Simulation summary

## KZr14S12 in Cmmm, He_{i} center
DFT (r2SCAN) results
binding energy Eb of one inserted He atom: -0.06 eV
volume change on inserting one He atom: 2.2 Å³
net cell magnetic moment change ΔM for one added He atom: 0.00 Bohr magnetons

## RbSc10O3 in R3m
DFT (r2SCAN) results
ΔHf: -1.27 eV atom⁻¹

## DySbO3 in Pnma
DFT (r2SCAN) results
remark: 4f levels left out
calculated band gap: 2.75 eV

## Zr4O in R-3
DFT (r2SCAN) results
ΔHf: -1.22 eV atom⁻¹

## K3TaF8 in P63mc
r2SCAN+rVV10 results
ΔHf: -3.44 eV atom⁻¹

## Ni6V2O9 in R-3
r2SCAN+U results
net spin moment: 0.00 Bohr magnetons per atom

## Mn3Pd6Sn in C2/m
DFT (r2SCAN) results
V/N: 15.3 A^3/atom

## ordered SiTe1.25Se0.75 in I-4, I_{Te} center
r2SCAN, against HSE06's band edges results
EC − ED: 1.65 eV
acceptor ionization energy ΔEA from the valence band edge: 1.46 eV
trap depth of the deepest defect level, relative to the nearest band edge: 1.03 eV

## Sc35GeN32 in P4/mmm
DFT (r2SCAN) results
V/N: 12.0 A^3/atom

## MgCrN2 in R-3m
DFT (r2SCAN) results
site magnetic moment (max.): 1.89 Bohr magnetons
volume magnetization μ0M: 0.63 T
FM stabilisation energy against the most favourable competing order: 10 meV per magnetic atom

## Ba2CaB6O12(01-15) surface in R-3
DD-RSH-CAM, with the vacuum from r2SCAN results
DD-RSH-CAM ionization energy (IE) of the lowest-energy facet: 9.18 eV
DD-RSH-CAM electron affinity: -0.03 eV

## Si3(BO3)4 in I-43d, Cu_{i} center
r2SCAN, against HSE06's band edges results
EC − ED: 2.38 eV
acceptor ionization energy ΔEA from the valence band edge: 6.13 eV
trap depth of the deepest defect level, relative to the nearest band edge: 2.38 eV

## LaRh in P63/mmc
DFT (r2SCAN) results
ΔHf: -0.82 eV atom⁻¹
expt.: LaRh (Cmcm): formation enthalpy -113 kJ/mol (298 K, high temperature calorimetry)

## Ta5C3N3(101) surface in C2/m
DFT (r2SCAN) results
surface energy σ: 1.51 J/m²

## LiCdScS3 in R-3m
r2SCAN+rVV10 results
net spin moment: 0.00 Bohr magnetons per atom

## AcTh2NbO8 in I-42m, (102) surface
DFT (r2SCAN) results
surface energy σ: 1.18 J/m²